Compound & Space group & Theory & Remark & Energy of mixing from VTe2 and VSe2 in the C2/m structure [meV/atom] \\
\hline
V$_3$Te$_2$Se$_4$ & Cm & rMS-RPBEl & doubtful: it includes the strain energy of another functional's geometry & -13.48 \\